First-principles data

According to r2SCAN+rVV10, CoPt₅(010) [Cmmm, #65] (slab thickness = 11.6 Å) has a net spin moment of 0.54 μB per atom.
At the GGA-PBEsol level, MoGaO₄(110) [I4₁md, #109] (slab thickness = 4.6 Å) shows a net spin moment of 0.17 μB per atom.
According to r²SCAN, chromia(010) [Immm, #71] (slab thickness = 7.7 Å) (remark: not the ground state) has a net spin moment of 1.20 μB per atom.
According to N12, manganese gallate [C2/m, #12] (remark: not the ground state) has a net spin moment of 0.71 μB per atom.
According to PBEsol+SOC, Ra₂LaOsO₆ [Fm3̄m, #225] (remark: not the ground state) has a net spin moment of 0.25 μB per atom.
At the r²SCAN level, manganese aluminum [Pmma, #51] shows a net spin moment of 1.39 μB per atom.
At the GGA-PBEsol level, CoCu₂ [P6̄m2, #187] shows a net spin moment of 0.51 μB per atom.
According to N12, BaCrP2O7 [P-1] has a net spin moment of 0.36 μB per atom.
According to r²SCAN, ZrNbMn₂ [P4/mmm, #123] has a net spin moment of 0.12 μB per atom.
At the r2SCAN+rVV10 level, the (001) face of Ruddlesden–Popper potassium tetrafluoronickelate(II) (slab thickness = 6.5 Å) (remark: not the ground state) shows a net spin moment of 0.29 μB per atom.
At the LDA level, MnCo₅ [Amm2, #38] (remark: doubtful) shows a net spin moment of 0.66 μB per atom.
At the BEEF-vdW level, CrTiZrN₃(110) [I4mm, #107] (slab thickness = 8.7 Å) shows a net spin moment of 0.45 μB per atom.
At the r²SCAN level, the (010) surface of Co4PdNi [Amm2] (3.8 Å film) shows a net spin moment of 1.55 μB per atom.
At the HSE06 level, a (111) film of IrRh3 (about 11 Å thick, with Co for the outermost Ir) shows a net spin moment of 0.45 μB per atom.
According to GGA-PBEsol, a slab model of the (010) surface of Nb₃Mo₂Ru (film thickness ~14 Å, {110}-oriented with respect to the parent cubic axes, Co in place of the outermost Ru) has a net spin moment of 0.02 μB per atom.
According to r²SCAN, LuCoH₃(100) [Cmcm, #63] (slab thickness = 5.3 Å) has a net spin moment of 0.28 μB per atom.